DFT results

| crystal | system | theory | remark | result |
|---|---|---|---|---|
| hydroxylated (101) surface of α-cristobalite SiO2, 4.9 OH nm⁻², all single silanols | reaction O-SiH2I* + H2O + H2O → O-SiH2(OH)* + HI + H2O (co-reactant's ligand exchange; following O-H* + SiH2I2 → O-SiH2I* + HI; the grafted Si is bonded to one O of the surface), 1.63 nm² cell | ωB97M-V//r²SCAN+rVV10 | r2SCAN+rVV10 missed its lab check on barriers; a higher saddle may lie on the way | energy barrier measured from an intermediate 0.58 eV; TS energy vs. separated reactants -0.51 eV; reverse barrier from an intermediate 0.80 eV; E_a,overall incl. desorption (largest energy increase from any state to a later one) 1.24 eV |
| amorphous InGaZnO4 containing an O_i defect | at a site where it rests at charge 0 as a peroxide ion, with O bonded to Ga at 1.96 Å, Zn at 2.07 Å, In at 2.38 Å, and O bonded to Ga at 2.05 Å, Ga at 2.12 Å, In at 2.38 Å, Fermi level at the conduction band minimum, against ½O2 | HISS | a learned potential made the glass; not checked against measurements, and a related check on crystals missed; one site in one model | formation energy in charge state 0 0.73 eV |
| amorphous HfO2 surface bearing 6.7 OH groups per nm² | tetrakis(dimethylamido)hafnium adsorbed on a full inhibitor layer of trichloro(propyl)silane (bound by Si(nPr)Cl3 + H* → SiC3H7Cl2* + HCl; 2.5 per nm²), less one molecule per cell,, 1.19 nm² cell | transition-state theory on rev-vdW-DF2//r²SCAN+rVV10 | not checked against measurements; one patch of a glass that a learned potential made; with estimated vibrations | E_a(molecular desorption, 250 °C) in the Arrhenius rate law 0.70 eV; common logarithm of k_des in s⁻¹ for the molecularly adsorbed species leaving intact at 150 °C 10.7; common logarithm of k_des in s⁻¹ for the molecularly adsorbed species leaving intact at 250 °C 12.3 |
| the reaction N2H4* → 2 NH2* on Ru(0001) precovered with 5.9 NH per nm² | 1.02 nm² cell | RPBE//rev-vdW-DF2 | - | activation barrier relative to the adsorbed reactant 0.32 eV; ΔΔE_TS (covered − clean, each vs. gas phase) 0.51 eV |